Task: estimate the transition-state theory on rev-vdW-DF2//r2SCAN+rVV10 result for the reaction O-H* + MoO2Cl2 → O-MoO2Cl* + HCl (first ligand exchange) on bixbyite-structure In2O3(111) surface hydroxylated with 3.4 bridge-bonded OH per nm² (1.78 nm² simulation cell) (remark: r2SCAN+rVV10 missed its lab check on barriers; a more strongly bound state lies off this path; the products lie above the transition state).
Answer: log10 of the rate coefficient in s⁻¹ for crossing the barrier out of the adsorbed state at 100 °C 5.7, log10 of the rate coefficient in s⁻¹ for crossing the barrier out of the adsorbed state at 200 °C 7.3, log10 of the rate coefficient in s⁻¹ for crossing the barrier out of the adsorbed state at 300 °C 8.3 and log10 of the rate coefficient in s⁻¹ for crossing the barrier out of the adsorbed state at 400 °C 8.9

Task: estimate the transition-state theory on rev-vdW-DF2//r2SCAN+rVV10 result for tetraisopropoxohafnium adsorbed on a full inhibitor layer of acetic acid (bound by AcOH + OH* → C2H3O2* + H2O; 3.4 per nm²), less one molecule per cell, on OH-terminated amorphous SiO2 (4.1 OH nm⁻²) (1.45 nm² periodic slab model) (remark: not checked against measurements; one patch of a glass that a learned potential made; the slab has a lower form; with estimated vibrations).
Answer: molecular desorption activation energy from the local Arrhenius slope at 250 °C 1.42 eV, log10 of the rate constant for non-dissociative desorption in s⁻¹ at 150 °C 4.8, log10 of the rate constant for non-dissociative desorption in s⁻¹ at 250 °C 8.0 and log10 of the rate constant for non-dissociative desorption in s⁻¹ at 350 °C 10.2

Q: What does ωB97M-V/SMD//B3LYP-D4 give for the second transition state in the aqueous cleavage of the Ge-Ge bond of GeH2(GeH3)-GeH3 (a cluster model of germanium) by water (helped by ethylenediamine) (3 further explicit waters, etchant at 1 mol/L, direct path with no adduct; at this point: H transfer)?
A: The IAO charge on the central Ge atom is 0.66 e and the IAO charge on the leaving Ge is -0.04 e.

Task: estimate the DFT-r2SCAN result for Si at the Σ9 (221)[1-10] symmetric tilt grain boundary in fcc Cu (one solute atom per 0.77 nm²) (remark: this method missed its lab check).
Answer: impurity segregation energy from substitutional solution in bulk copper, energetically most favourable site (negative if bound) -0.22 eV

Q: What does scalar-relativistic r2SCAN give for a single gas-phase pair of neutral Fe and Sr atoms (unrestricted formalism, lowest electronic state obtained)?
A: The expectation value of S² at a separation of 1.2 Å is 0.00, the expectation value of S² at a separation of 1.3 Å is 0.00, the expectation value of S² at a separation of 1.4 Å is 0.00, the expectation value of S² at a separation of 1.5 Å is 2.02, the expectation value of S² at a separation of 1.6 Å is 2.03 and the expectation value of S² at a separation of 1.8 Å is 2.10.

Task: estimate the DFT-HSE06 result for CoWB in Pnma, #62 (at the r2SCAN equilibrium geometry, lattice constants ordered b < a < c).
Answer: ρ₀λ product along a (constant mean free path approximation) 47.1 ×10⁻¹⁶ Ω m², ρ₀λ product along b (constant mean free path approximation) 27.5 ×10⁻¹⁶ Ω m², product of bulk resistivity and electron mean free path for current along c, with constant mean free path 43.8 ×10⁻¹⁶ Ω m² and ρλ (constant λ, from direction-averaged σ) 37.3 ×10⁻¹⁶ Ω m²

Q: What does HISS give for interstitial H near the amorphous-SiO2-on-amorphous-InGaZnO4 interface (model 2) (within amorphous SiO2, 1.5 Å off interface 1, attached to 1 O in charge state q = +1, to 1 O in charge state q = -1) (remark: one site in one model; shallow levels aren't counted; its depth differs with its charge)?
A: The stable charge state across the a-InGaZnO4 band gap is 1 e.

Task: estimate the DFT-r2SCAN result for magnesium oxide (MgO) in Fm-3m, #225 (fully relaxed (111)[1-10] shear deformation).
Answer: linear-elastic shear modulus 124 GPa